{"compound": "splitting of adsorbed SiBr2 into adsorbed SiBr and one bromine adatom on Si-terminated NbSi2(10-12) with silicon predeposited at an areal density of 15.6 atoms/nm²", "system": "surface cell area 1.53 nm²", "method": "rev-vdW-DF2", "remark": "this method missed its lab check on clean surfaces' barriers; the layer has a lower arrangement that the search missed; the surface itself rearranges; the layer is metastable", "transition-state energy referenced to the vapor-phase reactant [eV]": -2.18, "ETS(covered) − ETS(clean), both relative to the gas phase [eV]": -0.13}
{"compound": "Si-C oxidation in SiF3-CH2SiH3 (SiC or SiCO cluster model) by peroxyethanoic acid, aqueous", "system": "alternative path (not the lowest found) via multi-step oxidation, 3 extra explicit waters, 1 M etchant", "method": "ωB97M-V/C-PCM//B3LYP-D4", "remark": "this method missed its lab check; probably too high, as this functional overestimates saddles with a long O-O bond", "free energy of activation ΔG_act (25 °C, max. rise from reactants or any prior minimum) [kJ mol⁻¹]": 138.3}
{"compound": "amorphous InGaZnO4 of low density (4.75 g/cm³)", "system": "Ga atom (bonded to 4 O; 3.12 Å from the defect) at an O vacancy (charge +2; the missing O was bonded to 2 Ga and 2 Zn; nearest metals Ga at 1.7 Å, Zn at 2.1 Å, Ga at 2.5 Å, Zn at 2.7 Å and Ga at 3.1 Å)", "method": "LAK on r²SCAN geometries", "remark": "such values missed their lab check; a learned potential made the glass; includes a lasting rearrangement of the glass; the sign means little, as η is near 1", "⁷¹Ga quadrupole coupling C_Q (eQV_zz/h) [MHz]": -8.7}
{"compound": "Al in place of Zr at the 180° domain wall on (100) in polar orthorhombic (Pca21) ZrO2", "system": "with the tetragonal pattern kept and the polar layers in register, charge -1, defect at (0, 0, 0) of the non-polar parent's cell, one defect per 51 Å² of wall, wall moving with oxygen staying in its cation tetrahedron", "method": "LDA on r²SCAN+rVV10 geometries", "remark": "not checked against measurements; depends on the cell's width", "Eb of the pristine domain wall (same wall area) [eV]": 0.186}
{"compound": "V_P near the interface of Al2O3 with the In-terminated (001) face of InP", "system": "1.9 Å into the InP from interface 2, the lower cation-terminated (001) face of InP against Al2O3, at a site bonded to 4 In", "method": "HSE06", "remark": "one site in one model; this method missed its lab check", "effective correlation energy U for defect charge q = -2 [eV]": -0.03}
{"compound": "α-cristobalite SiO2(101) with a single-silanol density of 4.9 nm⁻²", "system": "band of the symmetric Ge-O stretch of OH bonded to Ge (one mode per cell) at the reacting site before the step Ge-O-H* + HfCl4 → Ge-O-HfCl3* + HCl (earlier: GeCl4 binds at O-H and loses Cl as HCl, then H2O replaces the grafted group's Cl with OH, releasing HCl (three times)), cell area 1.6 nm²", "method": "PBEsol", "remark": "such values missed their lab check in r2SCAN+rVV10; less sure, as it couples to atoms that were held", "harm. freq. [1/cm]": 686}
{"compound": "a regular C-C bond with added H and OH near the interface of SiO2 on the polar faces of 4H-SiC (model 4)", "system": "1.1 Å into the 4H-SiC from interface 1, the Si face, (0001), of 4H-SiC against SiO2", "method": "r2SCAN", "remark": "one site in one model; this method missed its lab check", "C-H bond distance, charge state 0 [Å]": 1.098, "harmonic C-H stretch wavenumber, charge state 0 [1/cm]": 2883, "anharmonically corrected C-H stretching frequency, q = 0 [1/cm]": 2704, "harmonic C-D bond-stretching wavenumber, charge state q = 0 [1/cm]": 2117, "anharmonically corrected C-D stretch wavenumber for charge state 0 [1/cm]": 2020}
{"compound": "clean C(100)-(2×1) surface of diamond, with symmetric dimers, after uptake of 15.8 Cl atoms/nm²", "system": "1.01 nm² surface cell", "method": "r²SCAN+rVV10", "remark": "a rebuilt layer, which a real surface needn't reach; from a provisional projection; r2SCAN+rVV10's magnetism here may be an artefact", "mean C–C back-bond ICOHP before modification (intact bonds, lifted surface C bonded to 1 added Cl) [eV]": -11.50, "average ICOHP of the intact back bonds to C after modification, for a lifted surface C atom bonded to 1 added Cl [eV]": -15.43}
{"compound": "reaction of Si(NH2)3(OCH3) with NH3 to form Si(NH2)4 and CH3OH in the gas phase", "method": "ωB97M-V//ωB97X-D3(BJ)", "Eckart tunneling correction factor for the highest transition state at 100 °C": 1.9, "Eckart tunneling correction factor for the highest transition state at 200 °C": 1.5, "Eckart tunneling correction factor for the highest transition state at 300 °C": 1.3, "Eckart tunneling correction factor for the highest transition state at 400 °C": 1.2}
{"compound": "zinc-blende InP", "space_group": "F-43m", "system": "Re on In's site, net spin 2 μB at charge +2 and 1 μB at charge +1", "method": "r2SCAN", "total mass-weighted distortion ΔQ (+2/+1) [amu^½ Å]": 1.35, "ΔR_max between charge states +2 and +1 [Å]": 0.04}
{"compound": "bixbyite In2O3", "system": "Mo–vacancy defect pair (Mo_In–V_In), at In sites with 6 O neighbors (average 2.19 Å) and 6 O neighbors (average 2.19 Å), spin moment 0 μB in the +2 charge state and 1 μB in the +1 charge state, with the +1 charge state in a metastable structure", "method": "DD-r²SCAN", "remark": "one charge is never the lowest (negative U); the host also self-traps holes; such values missed their lab check", "vertical emission energy for radiative hole capture at charge state +1 [eV]": 1.27}
{"compound": "GaAs", "system": "S–vacancy defect pair (S_As–V_Ga), spin magnetic moments of 1 and 0 μB in charge states -1 and -2, respectively", "method": "HSE06", "total mass-weighted distortion ΔQ (-1/-2) [amu^½ Å]": 2.66, "ΔR_max between charge states -1 and -2 [Å]": 0.10}
{"compound": "bare β-Si3N4(0001)", "system": "band of the rock of CH3 bonded to N (mixed with the N-C stretch of CH2 bonded to C and N; N-C stretch of CH3 bonded to N; the 2nd highest in wavenumber of 3 such; 6 modes per cell) at the reacting site after the step Hf(NEtMe)4 → Hf(NEtMe)3* + NEtMe*, 1.5 nm² cell", "method": "PBEsol", "remark": "not checked against measurements; the product may have lower forms; rough, from few k-points", "in-plane infrared intensity Ix + Iy per cell [km/mol]": 180}
{"compound": "clean (010) face of orthorhombic NiSi (Pnma, shortest axis b)", "system": "C atom (bonded to H and 2 C, and to Si of the surface) of intact adsorbed RuCp2, adsorbed at a surface density of 0.89 × 10¹⁴ per cm²", "method": "r²SCAN on r²SCAN+rVV10 geometries", "remark": "the thin slab distorts; the surface is metastable, as it has a lower form; partly dissociated, with a bond stretched by over 18%", "ground-state QTAIM charge of C [e]": -0.53, "Bader charge on C in the core-hole state, including the charge of the hole [e]": -1.36, "adsorbate Bader electron gain in the core-hole state (overstates charge transfer)": 0.67}
{"compound": "gas-phase ligand exchange Sc(MeCp)3 + Al(CH3)3 → Sc(MeCp)2(CH3) + Al(MeCp)(CH3)2", "method": "ωB97X-D3(BJ)", "ΔSr(T = 298 K, P = 1 bar) [J/(mol K)]": 26.9, "ΣZPE(products) − ΣZPE(reactants) [kJ mol⁻¹]": -2.1}
{"compound": "amorphous oxide of In and Ga in the atomic ratio 3:1", "system": "In atom (neighbours O at 2.03, 2.09, 2.13 and 2.24 Å; nearest metal In at 2.90 Å; 2.02 Å from the defect) at an O vacancy with one H 3.4 Å away (charge 0; as H on metal; the missing O was bonded to 2 In and 1 Ga; the metals nearest to the vacant site are In at 2.0 Å, In at 2.1 Å, In at 3.4 Å, In at 3.5 Å and In at 3.7 Å)", "method": "r2SCAN", "remark": "not checked against measurements; a learned potential made the glass; this method's Ga and In couplings were 30 to 70% too small in two measured radicals; the isotropic part lacks core polarization; this form is never the stable one in HSE06", "isotropic part of the ¹¹⁵In hyperfine tensor [MHz]": 1443, "weakest principal hyperfine coupling to the indium-115 nucleus [MHz]": 1376, "middle eigenvalue of the In-115 hyperfine matrix (ordered by magnitude) [MHz]": 1384, "A_max(¹¹⁵In) (hyperfine principal value of largest magnitude) [MHz]": 1569}
{"compound": "the gas-phase dissociation Sc(NMe2)3⁺ → Sc(NMe2)2 + NMe2⁺ (rearranged)", "method": "ωB97M-V//ωB97X-D3(BJ)", "remark": "not checked against measurements", "energy of dissociation at 0 K [eV]": 2.47}
{"compound": "Zn-substituted perovskite SrZrO3 (1 Zn on Sr sites per 8 formula units)", "system": "σ = 0, Pm, pseudocubic axes sorted a ≤ b ≤ c", "method": "r²SCAN+rVV10", "remark": "not checked against measurements", "a-axis length [Å]": 4.076, "b-axis length [Å]": 4.087, "length of lattice vector c [Å]": 4.091, "cell volume per formula unit [Å³]": 68.14, "average M–X–M angle between connected octahedra [°]": 153.0, "maximum absolute deviation of the lattice angles α, β, γ from 90° [°]": 1.0}
{"compound": "GaN capped with Si3N4 on its polar surfaces", "system": "Si atom (bonded to 4 N at 1.70 to 1.80 Å; 1.8 Å from the defect's centre; 2.6 Å into the amorphous Si3N4 from the interface at the Ga face (0001) of GaN) at an N dangling bond (backed by two Si) (charge -1; 3.2 Å into the amorphous Si3N4 from the interface at the Ga face (0001) of GaN) in a stack", "method": "HSE06", "remark": "one small model of the interface; the defect has rebonded away from its first site", "IAO partial charge on Si in the ground state [e]": 1.47}
{"compound": "reactant complex of the gas-phase ligand exchange NbCp(CO)4 + Al(CH3)3 → Nb(CH3)(CO)4 + Al(CH3)2Cp", "system": "2S+1 = 1", "method": "ωB97X-D3(BJ)", "niobium–carbon distance for the bond that the reaction cleaves [Å]": 2.39, "Mayer bond order (MBO) of the Nb–C bond cleaved during the reaction": 1.79, "aluminum–carbon distance for the bond that the reaction cleaves [Å]": 1.96, "Mayer bond order (MBO) of the Al–C bond cleaved during the reaction": 1.07, "r(Nb–C) for the bond made in the reaction [Å]": 5.42, "bond order (Mayer) of the Nb–C bond formed on going from reactants to products": 0.00}
{"compound": "α-AlF3(01-12) at its sixfold site", "system": "ligand transfer F* + Al(CH3)3 → CH3* + AlF(CH3)2, which hands CH3 to a top Al atom (originally bonded to 6 F; already with 1 CH3 in place of as many F), 1.92 nm² cell", "method": "rev-vdW-DF2//r²SCAN+rVV10", "remark": "not checked against measurements", "E_ads before reaction (negative = bound) [eV]": -1.56}
{"compound": "Al(C2H5)3(ads) → Al(C2H5)2(ads) + C2H5(ads) on Al3Ta(110) (Al termination, I precoverage 5.0 nm⁻²)", "system": "surface cell area 1.4 nm²", "method": "optB88-vdW//rev-vdW-DF2", "remark": "the same calculation in rev-vdW-DF2 missed its lab check on clean surfaces' barriers; the saddle has no imaginary mode on a rigid slab; it binds differently on the clean surface; the clean surface's value is doubtful", "ETS(covered) − ETS(clean), both relative to the gas phase [eV]": 0.59}
{"compound": "Si-Ge bond breaking by HF(aq) in SiGe modeled as a SiH(GeH3)F-GeH3 cluster", "system": "explicit solvation by 3 further H2O, 1 mol dm⁻³ etchant, by an associative mechanism", "method": "ωB97M-V/SMD//B3LYP-D4", "remark": "this method missed its lab check; the change with temperature is unreliable; ωB97M-V's barriers for Ge and SiGe are far above those from measured etch rates", "log10 of the per-bond transition state theory rate in s⁻¹ at 80 °C in 1 M etchant": 0.7}
{"compound": "W_Zn near the a-Al2O3/a-InGaZn4O7 interface", "system": "at a depth of 0.0 Å in amorphous Al2O3 from interface 1", "method": "r2SCAN", "remark": "one site in one model; one charge is only metastable; the same calculation in HSE06 missed its lab check", "+3/+2 CTL referenced to the VBM of amorphous InGaZn4O7 [eV]": 2.10, "+2/+1 CTL referenced to the VBM of amorphous InGaZn4O7 [eV]": 1.71}
{"compound": "zircon-type HfSiO4", "system": "Pt substitutional on Hf (Pt_Hf)", "method": "r²SCAN with HSE06 band edges", "E_ZPL (hole capture, initial charge -2) [eV]": 4.03, "relaxation energy for hole capture in charge state -2 [eV]": 1.08, "average phonon energy for hole capture in charge state -2 [meV]": 62, "classical barrier for nonradiative hole capture in charge state -2 [eV]": 2.00, "emission linewidth at 300 K for hole capture by the -2 charge state [eV]": 0.67}
{"compound": "rutile TiO2", "space_group": "P42/mnm", "system": "vanadium substitutional on Ti, charge -1, spin 1, about D2h symmetry, nucleus: O with 2 Ti at 1.89 to 1.92 Å and 1 V at 2.01 Å, 2.01 Å from the atom with the most spin, mean of 4 alike", "method": "HSE06", "oxygen-17 hyperfine interaction tensor eigenvalue closest to zero [MHz]": 1.34, "¹⁷O HFC principal value Aii (second largest in magnitude) [MHz]": 3.38, "largest-magnitude principal value of the ¹⁷O hyperfine tensor [MHz]": 4.95, "core correction A1c to the ¹⁷O Fermi-contact hyperfine coupling [MHz]": -0.11}
{"compound": "SiC", "space_group": "P63mc", "system": "interstitial He at the C core of the basal 30° Shockley partial, 4H polytype, Burgers vector 1/3⟨1-100⟩, line along ⟨11-20⟩, glide plane (0001), core structure: glide set, with its core atoms paired along the line, one defect per 12.3 Å of line", "method": "r2SCAN", "nearest-neighbour distance of He in the bulk, charge state 0 [Å]": 2.01, "Löwdin charge of He in the bulk, charge state 0 [e]": 0.11, "relaxation volume in the bulk, charge state 0 [Å³]": 3.5}
{"compound": "amorphous HfO2 with 6.7 F atoms/nm²", "system": "Cl atom (bonded to B, and to Hf of the surface; Cl-B 1.97 Å, Cl-surface Hf 2.62 Å) of intact adsorbed BCl3, adsorbed at a surface density of 0.84 × 10¹⁴ per cm²", "method": "r²SCAN+rVV10", "remark": "one small patch, and a learned potential made the glass; the surface is metastable, as it has a lower form", "Δz above the uppermost heavy atom of the adsorbate-free surface [Å]": -1.0}
{"compound": "ZrSSe/HfSe2 heterobilayer (ZrSSe on top, Se-Zr-S from the bottom) with the top layer slid 5/6 of the long cell diagonal from AbC CbA stacking", "system": "upper-case anion and lower-case cation sites, lettered from below, strained to a common lattice, AbC AcB located at 1/3", "method": "r²SCAN+rVV10", "remark": "not checked against measurements", "E_tot − E_tot(AbC AcB stacking) [meV per unit cell]": 41.31, "d_int (distance between the layers' facing atomic planes) [Å]": 3.484, "Δφ (electrostatic potential in vacuum, above minus below) [mV]": 31.9}
{"compound": "amorphous In-Ga-Zn oxide (In:Ga:Zn = 1:3:2)", "system": "O atom (neighbours Ga at 1.87 Å (which has 4 O), Zn at 1.88 Å (3 O), In at 2.07 Å (5 O); 3.83 Å from the defect) at an O vacancy (charge 0; the missing O was bonded to 2 In, 1 Ga and 1 Zn; nearest metals In at 1.8 Å, Zn at 1.9 Å, In at 2.3 Å, Zn at 3.2 Å and Ga at 3.2 Å), 1 eV broadening, energy scale calibrated to ZnO's measured peak", "method": "r²SCAN with half a core hole", "remark": "not checked against measurements; a learned potential made the glass; includes a lasting rearrangement of the glass", "O K-edge absorption cross section at the 1st of 5 peaks [Mb]": 0.97, "O K-edge absorption cross section at the 2nd of 5 peaks [Mb]": 0.88, "O K-edge XANES intensity at the top of peak 3 of 5 (as a cross section) [Mb]": 0.87, "O K-edge absorption cross section at the 4th of 5 peaks [Mb]": 0.48, "O K-edge absorption cross section at the 5th of 5 peaks [Mb]": 0.55}
{"compound": "HfS2 (P-3m1) with 5.56% of the S sites occupied by Cl (1.7×10²¹ cm⁻³)", "system": "neutral dopants periodically arranged in the layered bulk, cell fixed to the undoped r2SCAN+rVV10 one, spin-orbit interaction omitted", "method": "LAK on r²SCAN+rVV10 geometries", "remark": "not checked against measurements", "rms electron–defect scattering matrix element of the dopant multiplied by supercell volume Ω, for q = 0.76 Å⁻¹ at 0.17 eV from the conduction band edge [eV Å³]": 18}
{"compound": "the reaction CH4* → CH3* + H* on Mo/Si-terminated tetragonal MoSi2(110)", "method": "harmonic transition-state theory on RPBE//rev-vdW-DF2", "log10(k_rev/s⁻¹) at 300 °C, per site at unit coverages": 9.9, "log10 of the reactive sticking coefficient at 300 °C": -11.5}